formula, space group, case, theory, remark, result
Ba6La3Cu6Ta3O25, Pmm2, -, r2SCAN, -, E_f -2.60 eV atom⁻¹
calcium lead oxide (Ca4PbO5), I4/m, -, "the study of doping limits (r²SCAN, against HSE06's band edges)", -, p-type Fermi level limit above E_v -0.03 eV; CBM energy minus n-type Fermi-level pinning energy 2.46 eV
magnesium tungsten oxide, Cmcm, -, r²SCAN+U, -, magnetic moment per atom 0.00 μB per atom
rubidium tin bromide (Rb3SnBr6), R-3, -, r²SCAN+rVV10, -, V/N 38.5 Å³ per atom
D03 Ta3W, -, -, "a learned potential, on slabs that it relaxed and DFT didn't", -, "average surface energy of the equilibrium crystal shape from slabs relaxed with a machine-learned potential rather than DFT 3.19 J m⁻²; fractional contribution of the dominant facet family to the Wulff surface area, using MLFF-relaxed rather than DFT-relaxed slabs 62 %; equilibrium crystal shape (ECS) flatness (slabs relaxed by ML potential, not DFT) 1; Wulff shape elongation (MLIP-relaxed slabs, no DFT relaxation) 1; sphericity Ψ of the Wulff construction from slabs optimized with a machine-learned interatomic potential and not with DFT 0.96"
NaSc8(NH)(NH2)3F20, Pm, -, r2SCAN, -, modulus of elasticity in shear 31 GPa; modulus of elasticity 71 GPa
Ni2Sn5 intermetallic, I4/mmm, -, r2SCAN, -, modulus of elasticity in shear 34 GPa; modulus of elasticity 89 GPa
scandium rhenium silicide (Sc2Re3Si), P6_3/mmc, -, r2SCAN, -, magnetic moment per atom 0.00 μB per atom
Ni7Pd3Au2 intermetallic, P-1, (001) facet, RPBE, "on (001), next to Ni", RPBE energy barrier for dissociative chemisorption of O2(g) 0.77 eV; dissociation barrier of adsorbed O2 (RPBE) 0.99 eV; E_TS for O2 dissociation in RPBE 0.77 eV
Hf2Pt2Cu2InAl, P-4m2, -, r2SCAN, -, compression modulus 168 GPa
HgZn17PdTe18, Pmn21, -, r2SCAN, -, modulus of elasticity in shear 23 GPa; modulus of elasticity 60 GPa
LiBaMgGaSiN4, I4_1/a, -, r²SCAN+rVV10, -, modulus of elasticity in shear 83 GPa; modulus of elasticity 205 GPa
Ta9W12SnBi, I4/mmm, -, r2SCAN, -, E_f -0.08 eV atom⁻¹
copper gallium aluminum telluride (Cu4Ga3AlTe8), P-4, interstitial H atom, "the study of a defect (r²SCAN+rVV10, against HSE06's band edges)", -, ΔH_f of the defect at E_F = E_VBM + E_g/2 in its most favorable growth limit 1.70 eV
WRu2Ir, Pmm2, -, r2SCAN, -, V/N 14.2 Å³ per atom
manganese iron silicide (Mn2Fe7Si3), Cmcm, (010) facet, RPBE, "on (010), next to Fe and Mn", dissociation barrier of adsorbed N2 (RPBE) 1.11 eV; RPBE energy barrier for dissociative chemisorption of N2(g) 0.75 eV; E_TS for N2 dissociation in RPBE 0.75 eV
Ba2Th2SbAs3(01-12), R-3m, -, r²SCAN+rVV10, -, E_surf 0.65 J m⁻²
Li2Ru4Ga2Al3, I4/mmm, -, r²SCAN+rVV10, -, compression modulus 86 GPa
Zr2CoSb2, F-43m, -, r2SCAN, -, E_f -0.67 eV atom⁻¹
Na2B4N5H, Pnma, -, r2SCAN, with most of the surface rearranged, average surface energy of the equilibrium crystal shape 0.66 J m⁻²; fractional area of the dominant set of symmetry-equivalent faces on the Wulff polyhedron 57 %; flatness of the crystal's equilibrium form 2.03; elongation of the equilibrium crystal habit 2.42; sphericity of the Wulff shape 0.71; formation energy of a 5-nanometer particle -0.931 eV atom⁻¹
Hf3Zr3Mo4N6S8Br4F2, P1, -, r2SCAN, -, magnetic moment per atom 0.00 μB per atom
cesium calcium mercury fluoride (Cs2CaHgF6), R3, -, r2SCAN, -, electron self-trapping energy 1.48 eV; electron polaron level depth (E_CBM − ε_pol) 3.44 eV; energy gain from electron self-localization on a metal or metalloid atom 1.48 eV
Mo3Se2S20, P1, -, r²SCAN+rVV10, -, V/N 25.0 Å³ per atom
magnesium tungsten nitride (MgW2N4), R-3m, -, r2SCAN, -, V/N 9.6 Å³ per atom
magnesium hafnium arsenide (MgHfAs2), R-3m, -, PBEsol, -, magnetic moment per atom 0.00 μB per atom
iron molybdenum oxide (Fe2MoO6), P4_2/mnm, -, r²SCAN+U, -, modulus of elasticity in shear 96 GPa; modulus of elasticity 250 GPa
Ga7BN8, Cm, -, r2SCAN, -, V/N 10.6 Å³ per atom
Hf4As8O27, P1, -, r2SCAN, -, density 4.14 g/cm^3; formation energy with respect to competing phases 45 meV atom⁻¹; atomisation energy per atom 5.26 eV atom⁻¹
Li6Bi7Te14, R-3, (10-11) surface, r²SCAN+rVV10, perhaps lowered by a distortion, E_surf 0.43 J m⁻²
Cd6GeTe8, Imm2, -, r²SCAN+rVV10, -, E_f -0.37 eV atom⁻¹
cadmium bismuth antimonide (CdBiSb), P1, -, r²SCAN+rVV10, -, density 8.46 g/cm^3; formation energy with respect to competing phases 116 meV atom⁻¹; atomisation energy per atom 2.14 eV atom⁻¹; density of states at the Fermi energy 0.38 per eV per atom
LiNbPd16Zn8Al6, Fm-3m, -, r2SCAN, -, V/N 14.2 Å³ per atom